- the reaction CHCHC* → CHC* + CH* on Si-terminated PtSi(011) (axes b < a < c): RPBE//rev-vdW-DF2 activation energy (E$_{a}$) relative to the adsorbed reactant state 1.97 eV
- reaction Ir(acac)(CO)2* → Ir(CH3C(O)CC(CH3)O)(CO)2* + H* on Ir(211), acac: acetylacetonate: RPBE//rev-vdW-DF2 activation energy (E$_{a}$) relative to the adsorbed reactant state 0.93 eV, energy of the activated complex relative to the reactant in the gas phase -1.04 eV
- CNH* dissociation to CN* + H* on the NiAl(110) surface exposing both Al and Ni: r²SCAN+rVV10//rev-vdW-DF2 (remark: the same calculation in rev-vdW-DF2 missed its lab check) activation energy (E$_{a}$) relative to the adsorbed reactant state 0.95 eV
- the reaction Ti(CH3)2Cp2* → Ti(cyclo[CCHCHCHCH])(CH3)2(Cp)* + H* on Al-terminated Al3Ti(110) precovered with 2.7 CH3CH(CH2)CH3 per nm², 1.87 nm² cell: optB88-vdW//rev-vdW-DF2 (remark: the same calculation in rev-vdW-DF2 missed its lab check on clean surfaces' barriers; the program warned about an electronic state; an adsorbed state may be short-lived; it may split as it lands; the barrier may be too high, as the path starts above the reactants' lowest state) activation energy (E$_{a}$) relative to the adsorbed reactant state 1.73 eV
- dissociation of Ti(CH$_{3}$)* into Ti(CH$_{2}$)* and H* on the Si-terminated TiSi(210) surface (lattice parameters b < c < a): optB88-vdW//rev-vdW-DF2 (remark: the same calculation in rev-vdW-DF2 missed its lab check) activation energy (E$_{a}$) relative to the adsorbed reactant state 1.03 eV
- the reaction CH3NC* → CH2NC* + H* on Mo(111): optB88-vdW//rev-vdW-DF2 (remark: the same calculation in rev-vdW-DF2 missed its lab check) activation energy (E$_{a}$) relative to the adsorbed reactant state 0.78 eV
- the reaction WCl5* → WCl4* + Cl* on W(110): r²SCAN+rVV10//rev-vdW-DF2 (remark: the same calculation in rev-vdW-DF2 missed its lab check; it probably has a faster way to split) activation energy (E$_{a}$) relative to the adsorbed reactant state 0.07 eV, energy of the activated complex relative to the reactant in the gas phase -6.07 eV
- *SiCl$_{4}$ → *SiCl$_{3}$ + *Cl on TaSi$_{2}$(10$\bar{1}$2) (Si-terminated): r²SCAN+rVV10//rev-vdW-DF2 (remark: the same calculation in rev-vdW-DF2 missed its lab check) activation energy (E$_{a}$) relative to the adsorbed reactant state 0.58 eV, energy of the activated complex relative to the reactant in the gas phase 0.16 eV
- decomposition of surface-bound HCOOH to surface-bound HCOO and hydrogen adatom on Co(0001): optB88-vdW//rev-vdW-DF2 (remark: the same calculation in rev-vdW-DF2 missed its lab check) activation energy (E$_{a}$) relative to the adsorbed reactant state 0.37 eV, energy of the activated complex relative to the reactant in the gas phase -0.32 eV
- decomposition of SiCl$_{3}$* to SiCl$_{2}$* and Cl* on the Sc/Si-terminated (010) surface of ScSi indexed with c < a < b: rev-vdW-DF2 (remark: this method missed its lab check; the program warned about an electronic state; the saddle has no imaginary mode on a rigid slab; the barrier may be too low, as DFT didn't follow the whole path) activation energy (E$_{a}$) relative to the adsorbed reactant state 0.00 eV
- the reaction IrH(PF3)2* → Ir(PF3)2* + H* on Al/Ir-terminated IrAl(110): RPBE//rev-vdW-DF2 activation energy (E$_{a}$) relative to the adsorbed reactant state 0.16 eV
- decomposition of surface-bound CH$_{3}$N(CH$_{3}$)CHO to surface-bound CH$_{3}$N(CH)CH$_{3}$ and oxygen adatom on Cu(111): RPBE//rev-vdW-DF2 (remark: the reactant is unbound in this method, so this means little) activation energy (E$_{a}$) relative to the adsorbed reactant state 1.95 eV
- surface reaction Ti(NH$_{2}$)F$_{3}$_ads → TiF$_{3}$_ads + NH$_{2}$_ads at the N/Ti-terminated (100) surface of TiN: optB88-vdW//rev-vdW-DF2 (remark: the same calculation in rev-vdW-DF2 missed its lab check) activation energy (E$_{a}$) relative to the adsorbed reactant state 1.89 eV
- dissociation of N(CH$_{3}$)$_{2}$* into CH$_{3}$NCH$_{2}$* and H* on the Si-terminated HfSi(210) surface (lattice parameters b < c < a): r²SCAN+rVV10//rev-vdW-DF2 (remark: the same calculation in rev-vdW-DF2 missed its lab check) activation energy (E$_{a}$) relative to the adsorbed reactant state 0.95 eV
- the reaction SiBrCl2* → SiBrCl* + Cl* on Si/Ti-terminated C54-TiSi2(131) (axes a < b < c): r²SCAN+rVV10//rev-vdW-DF2 (remark: the same calculation in rev-vdW-DF2 missed its lab check) activation energy (E$_{a}$) relative to the adsorbed reactant state 0.22 eV
- reaction Si2* → 2 Si* on Al-terminated γ-TiAl(110): r²SCAN+rVV10//rev-vdW-DF2 (remark: the same calculation in rev-vdW-DF2 missed its lab check; the saddle has no imaginary mode on a rigid slab; the slab's lower magnetic state isn't used) activation energy (E$_{a}$) relative to the adsorbed reactant state 0.59 eV
- the reaction SiFI2* → SiI2* + F* on Si-terminated Mo3Si(110): RPBE//rev-vdW-DF2 activation energy (E$_{a}$) relative to the adsorbed reactant state 0.94 eV
- decomposition of surface-bound AlHF to surface-bound AlH and fluorine adatom on Rh(111): r²SCAN+rVV10//rev-vdW-DF2 (remark: the same calculation in rev-vdW-DF2 missed its lab check; a bond is so stretched that an adsorbate may be little more than its pieces; the slab's lower magnetic state isn't used) activation energy (E$_{a}$) relative to the adsorbed reactant state 2.43 eV
- reaction SiC* → C* + Si* on Ni-terminated δ-Ni2Si(100) (axes b < a < c): RPBE//rev-vdW-DF2 (remark: the surface itself rearranges) activation energy (E$_{a}$) relative to the adsorbed reactant state 0.33 eV
- reaction Ta(N(CH3)2)5(NH2)* → Ta(N(CH3)2)4(NH2)* + N(CH3)2* on N-terminated ε-TaN(10-11): optB88-vdW//rev-vdW-DF2 (remark: the same calculation in rev-vdW-DF2 missed its lab check) activation energy (E$_{a}$) relative to the adsorbed reactant state 0.20 eV
- CH$_{2}$NH(ads) → CH$_{2}$(ads) + NH(ads) on Ru(10$\bar{1}$1): rev-vdW-DF2 (remark: this method missed its lab check) activation energy (E$_{a}$) relative to the adsorbed reactant state 1.21 eV, energy of the activated complex relative to the reactant in the gas phase -1.23 eV
- CH$_{3}$CH$_{2}$CH$_{2}$CH$_{2}$* dissociation to CH$_{3}$CH$_{2}$CH$_{2}$CH* + H* on the RhAl(110) surface exposing both Al and Rh: rev-vdW-DF2 (remark: this method missed its lab check) activation energy (E$_{a}$) relative to the adsorbed reactant state 0.68 eV
- SiHI* dissociation to SiI* and H* on NiSi(010) with mixed Ni/Si termination (indexed with b < a < c): rev-vdW-DF2 (remark: this method missed its lab check) activation energy (E$_{a}$) relative to the adsorbed reactant state 0.40 eV
- reaction Ir(acac)(CO)* → Ir(CO)* + acac* on Si-terminated IrSi(011) (axes b < a < c), acac: acetylacetonate: RPBE//rev-vdW-DF2 (remark: the barrier may be far too high, as the path may not begin at the reactant's lowest pose) activation energy (E$_{a}$) relative to the adsorbed reactant state 1.13 eV